Computed values

| Compound | Space group | Case | Functional | Theoretical band gap [eV] | experimental value |
|---|---|---|---|---|---|
| tantalum arsenide(100) surface | I4₁md | 3.5 Å thick film | HSE06 | 0.5 | - |
| NaBeAs | P6₃/mmc | - | SCAN | 1.6 | - |
| Sc2GaN3 | Cmc21 | (100) surface, 5.4 Å film | PBEsol | 1.0 | - |
| ordered In₀.₂Ga₀.₈As(100) surface | I-4 | 9.1 Å thick film | HSE06 | 1.3 | In0.2Ga0.8As (alloy, F-43m): band gap 1.13 eV (film, 300 K, direct; epitaxial single crystal on (100) GaAs, n = 1e17-1e18 cm-3, electroreflectance) |
| HfZrBr₄Cl₄ | P2 | - | HSE06@PBE | 4.4 | - |
| YSi₂TaO₈ | I-4 | - | r2SCAN | 3.9 | - |
| TiCo₂Hg(110) surface | Fm-3m | 6.4 Å thick film | LDA | 0.0 | - |
| ordered GaSe₀.₇₅S₀.₂₅ | Cm | 2D form, 2L | HSE06@PBE | 2.5 | - |